Crystal & Space group & Functional & Result \\
\hline
Ba$_{3}$Rh$_{4}$Sb$_{4}$ & Immm & r²SCAN+rVV10 & density of states at the Fermi energy including spin-orbit interaction 0.66 per eV per atom \\
La$_{2}$Ni$_{3}$RhSb$_{4}$ & P$\bar{4}$m2 & r²SCAN & density of states at the Fermi energy including spin-orbit interaction 0.50 per eV per atom \\
Zr$_{2}$IrGa$_{8}$ & P4/mmm & r²SCAN & density of states at the Fermi energy including spin-orbit interaction 0.35 per eV per atom \\
Pt$_{6}$SnTe$_{2}$ & I4mm & r²SCAN & density of states at the Fermi energy including spin-orbit interaction 0.36 per eV per atom \\
Au2PoS & Cm & r²SCAN+rVV10 & density of states at the Fermi energy including spin-orbit interaction 0.15 per eV per atom \\
Ta$_{3}$AlC & Cmcm & r²SCAN & density of states at the Fermi energy including spin-orbit interaction 0.31 per eV per atom; E$_{coh}$ with spin-orbit coupling 7.28 eV/atom \\
MgAu3Zn2 & Cmmm & r²SCAN & density of states at the Fermi energy including spin-orbit interaction 0.23 per eV per atom \\
YAg$_{2}$Te$_{3}$ & C2/m & r²SCAN+rVV10 & density of states at the Fermi energy including spin-orbit interaction 0.40 per eV per atom \\